First-principles data

Cs2RbEuF6 [P21/c] was studied in r²SCAN, where its formation enthalpy equals -3.37 eV atom⁻¹.

triclinic C₇H₉LiO₉S [P1̄] was studied in r²SCAN+rVV10, where its formation enthalpy equals -0.88 eV atom⁻¹.

tetragonal ZrTi₂Pd₄Sb₄ [I4̄2m] was studied in r²SCAN, where its formation enthalpy equals -0.71 eV atom⁻¹.

Within r²SCAN, hexagonal Y₃RuIn₃Si₂ [P6̄2m] is found to have a formation enthalpy of -0.67 eV atom⁻¹.

Within r²SCAN+U, triclinic CaMn₂(P₂O₇)₂ [P1] is found to have a formation enthalpy of -2.50 eV atom⁻¹.

Within r²SCAN+rVV10, monoclinic Sr₁₂As₅N₂ [C2/m] is found to have a formation enthalpy of -1.07 eV atom⁻¹.

Within r²SCAN, Ti3P-type La3Ge [P42/n] is found to have a formation enthalpy of -0.57 eV atom⁻¹.

Within r²SCAN, CaMgSn [P21/m] is found to have a formation enthalpy of -0.65 eV atom⁻¹.

Within r²SCAN, LaRh [P63/mmc] is found to have a formation enthalpy of -0.81 eV atom⁻¹. Experimentally, LaRh (Cmcm) has a formation enthalpy of -113 kJ/mol (298 K, high temperature calorimetry).

triclinic PdTcO₅ [P1] was studied in r²SCAN+rVV10, where its formation enthalpy equals -0.98 eV atom⁻¹.

Within r²SCAN, orthorhombic V₂Zn [Fmmm] is found to have a formation enthalpy of -0.06 eV atom⁻¹.

Within r²SCAN, monoclinic K₂Zn₃RhF₁₂ [C2/m] is found to have a formation enthalpy of -2.45 eV atom⁻¹.

monoclinic C₁₀H₇Cu₃I₂N₂S [C2/m] was studied in r²SCAN+rVV10, where its formation enthalpy equals -0.01 eV atom⁻¹.

Within r²SCAN, MnRhZn2 [I4/mmm] is found to have a formation enthalpy of -0.40 eV atom⁻¹.

tetragonal Ba₂RhCuN [P4/mmm] was studied in r²SCAN+rVV10, where its formation enthalpy equals -0.38 eV atom⁻¹.

tetragonal KMgHBr₂ [P4/mmm] was studied in r²SCAN, where its formation enthalpy equals -1.33 eV atom⁻¹.

Within r²SCAN+U+rVV10, triclinic RbCu₂MnCl₈ [P1̄] is found to have a formation enthalpy of -1.14 eV atom⁻¹.

Within r²SCAN+U, MgCd2NpO6 [P21/c] is found to have a formation enthalpy of -2.33 eV atom⁻¹.

Within r²SCAN+rVV10, Li2ZnGeBr6 [P1] is found to have a formation enthalpy of -1.14 eV atom⁻¹.

orthorhombic Zr₃AuC [Cmcm] was studied in r²SCAN, where its formation enthalpy equals -0.76 eV atom⁻¹.

Within r²SCAN+rVV10, orthorhombic Ca₃GaSb₃ [Pnma] is found to have a formation enthalpy of -0.99 eV atom⁻¹.

monoclinic Sc₂V₄Ge₃C₃ [C2/c] was studied in r²SCAN, where its formation enthalpy equals -0.64 eV atom⁻¹.

Within r²SCAN+rVV10, trigonal W₃MoTe₂Se₆ [P3m1] is found to have a formation enthalpy of -0.49 eV atom⁻¹.

Within r²SCAN, orthorhombic Ca₂Zn₂Si₃ [Cmcm] is found to have a formation enthalpy of -0.40 eV atom⁻¹.

orthorhombic CdGaON [Pca2₁] was studied in r²SCAN, where its formation enthalpy equals -0.93 eV atom⁻¹.

Within r²SCAN, Zr4Co2In5 [P2/m] is found to have a formation enthalpy of -0.40 eV atom⁻¹.

Within r²SCAN, monoclinic K₃Tl₂AcO₆ [C2/m] is found to have a formation enthalpy of -1.67 eV atom⁻¹.

cubic Rh₂Zn₁₁ [I4̄3m] was studied in r²SCAN, where its formation enthalpy equals -0.28 eV atom⁻¹.

Within r²SCAN, trigonal Fe₂Al [P3̄m1] is found to have a formation enthalpy of -0.23 eV atom⁻¹.

Within r²SCAN+rVV10, BaAg2(CO3)2 [P-3] is found to have a formation enthalpy of -1.49 eV atom⁻¹.

tetragonal LaPt₂Ga₂ [I4/mmm] was studied in r²SCAN, where its formation enthalpy equals -1.04 eV atom⁻¹.

Within r²SCAN, cubic Sc₄Sb₃ [I4̄3d] is found to have a formation enthalpy of -1.02 eV atom⁻¹.